Task: estimate the r²SCAN+rVV10 result for anti-Ruddlesden–Popper Ba4As2O.
Answer: total magnetic moment per atom 0.00 μB per atom

Q: What does r²SCAN+rVV10 give for Pt2Be3 (I4/mmm, #139)?
A: The spin polarization of the current (negative for minority spin) is 0.0 %, the rms group velocity of electrons at the Fermi energy is 5.99 10⁵ m/s, the minimum plasma energy ħω_p over all directions is 4.15 eV, the ρλ is 10.3 10⁻¹⁶ Ω m², the ρλ along the best axis is 8.0 10⁻¹⁶ Ω m² and the ρλ along the worst axis is 23.8 10⁻¹⁶ Ω m².

Task: estimate the hybrid DFT (HSE06) result for Tl2PtI6 (Fm-3m, #225).
Answer: computed direct gap E_g^dir 0.97 eV

When Li2S (Fm-3m) is measured, the density is 1.63 g/cm³ (fluorite, X-ray).
Task: estimate the hybrid DFT (HSE06) result for cubic lithium sulphide.
Answer: computed direct gap E_g^dir 5.39 eV, theoretical density 1.67 g/cm^3 and E_compound − E_competing phases -753 meV atom⁻¹

Task: estimate the DD-r²SCANH with spin-orbit coupling result for RbBr3 (I4/mcm).
Answer: E_g^dir − E_g (DD-r2SCANH) 0.00 eV

Q: What does DFT (r2SCAN) give for Rh3Sn4 (I4_1/a, #88)?
A: The spin polarization of the current (negative for minority spin) is 0.0 %, the minimum plasma energy ħω_p over all directions is 2.55 eV, the ħω_p (largest principal component) is 3.01 eV, the ρλ is 22.5 10⁻¹⁶ Ω m², the ρλ along the best axis is 21.1 10⁻¹⁶ Ω m² and the ρλ along the worst axis is 25.9 10⁻¹⁶ Ω m².

Q: What does r²SCAN+U give for rhombohedral HgMnO3?
A: The theoretical density is 9.39 g/cm^3 and the E_compound − E_competing phases is 134 meV atom⁻¹.

Task: estimate the r²SCAN+rVV10 result for YOBr3 (Cmc2_1, #36).
Answer: formation enthalpy -1.92 eV per atom